Compound & Symmetry & Case & Theory & Remark & Energy of substitution [eV] \\
\hline
ScZrRh2 & P4/mmm & Nb substituting for Sc, 1 in 8 & r²SCAN+SOC & - & 1.8 \\
ordered Mg$_{0.25}$Hg$_{0.25}$Zn$_{0.5}$Se & I-42m & copper atom occupying a zinc lattice site, substituted fraction x = 1/8 & DFT-LDA & doubtful: it includes the strain energy of another functional's geometry & 1.7 \\